1. Pb2TiO4 (space group P42/mbc): r²SCAN net magnetization 0.00 Bohr magnetons per atom
2. lanthanum gallium iridium oxide La₄GaIr₃O₁₂ (space group P1̄): r²SCAN net magnetization 0.00 Bohr magnetons per atom